[r2SCAN meta-GGA] stibnite Sb2S3 in #62, XPS Sb 3d signal, reference: antimony, in space group 166: core-level-to-VBM binding energy difference = 528.57 eV, shift in binding energy = 0.37 eV, initial-state contribution to the binding energy shift = -0.39 eV, final-state screening contribution to the chemical shift = 0.75 eV
[r2SCAN meta-GGA] RuP3 in #2: root-mean-square displacement of Ru along one axis at 0 K = 0.029 Å, root-mean-square displacement of P along one axis at 0 K = 0.042 Å
[r2SCAN meta-GGA] Ba2SiN2 in #64 (remark: without LO-TO splitting): highest optical phonon frequency at Γ = 852 cm-1
[r2SCAN meta-GGA] NaYGeO4 in Pnma, at 600 K: median heat-carrier MFP = 13 nm, median vg of heat-carrying phonons = 3.0 km s⁻¹, median relaxation time of heat-carrying phonons = 4.1 ps
[r2SCAN meta-GGA] ZrSr4N4 in #2: rms displacement u_rms of N along [100] at T = 298 K = 0.099 Å, N rms displacement from equilibrium along b, ⟨u_b²⟩^(1/2), at 298 K = 0.101 Å, √⟨u_c²⟩ of N at 298 K = 0.100 Å
[r2SCAN meta-GGA] Zn7MgO8 in #8: shortest Mg–O bond length = 1.96 Å, shortest Zn–O bond length = 1.97 Å
[r2SCAN+U] CoMoO3(SeO3)·H2O in #2: rms displacement u_rms of Co along [100] at T = 298 K = 0.091 Å, Co rms displacement from equilibrium along b, ⟨u_b²⟩^(1/2), at 298 K = 0.087 Å, √⟨u_c²⟩ of Co at 298 K = 0.089 Å, rms displacement u_rms of Mo along [100] at T = 298 K = 0.074 Å, Mo rms displacement from equilibrium along b, ⟨u_b²⟩^(1/2), at 298 K = 0.073 Å, √⟨u_c²⟩ of Mo at 298 K = 0.073 Å
[HSE06 + spin-orbit coupling] SrSc2S4 in Pnma, electrons: Seebeck coefficient S at T = 600 K and doping concentration 1e+18 cm⁻³ = -535 μV K⁻¹, Seebeck coefficient S at T = 600 K and doping concentration 1e+19 cm⁻³ = -339 μV K⁻¹, Seebeck coefficient S at T = 600 K and doping concentration 1e+20 cm⁻³ = -156 μV K⁻¹, Seebeck coefficient S at T = 600 K and doping concentration 1e+21 cm⁻³ = -56 μV K⁻¹
[HSE06 + spin-orbit coupling] TiGaSbO6 in #102, electron carriers: Seebeck coefficient S at T = 300 K and doping concentration 1e+18 cm⁻³ = -509 μV K⁻¹, Seebeck coefficient S at T = 300 K and doping concentration 1e+19 cm⁻³ = -314 μV K⁻¹, Seebeck coefficient S at T = 300 K and doping concentration 1e+20 cm⁻³ = -138 μV K⁻¹, Seebeck coefficient S at T = 300 K and doping concentration 1e+21 cm⁻³ = -43 μV K⁻¹
[r2SCAN meta-GGA] ErLaO3 in #62 (remark: without LO-TO splitting): highest optical phonon frequency at Γ = 629 cm-1
[r2SCAN+U+rVV10] β-NiO2H2: shortest O–H bond length = 0.96 Å, shortest Ni–O bond length = 2.07 Å
[r2SCAN meta-GGA] TiFeRhAl in F-43m: frequency of the most intense IR-active phonon = 273 cm-1, band strength A of the most intense IR absorption = 3557 km/mol, total integrated IR intensity = 4351 km/mol, max. polar LO freq. = 359 cm-1